DFT results

We ran r2SCAN on Pd2AuBi2 (Immm) and found that its ħω_p is 4.89 eV, its RMS Fermi velocity is 7.00 ×10⁵ m/s, its bulk resistivity × electron mean free path is 15.5 ×10⁻¹⁶ Ω m², its lowest plasma frequency ωp is 3.98 eV, its largest principal plasma frequency is 5.58 eV and its ρλ product along the best axis is 12.8 ×10⁻¹⁶ Ω m².

When KTl2PbCl5 (Cmc21) is calculated with r²SCAN+rVV10, the ΔE_hull is 74 meV per atom, the cohesive energy Ec is 3.17 eV atom⁻¹, the crystal density is 4.80 g/cc and the E_form (SOC) is -1.396 eV atom⁻¹.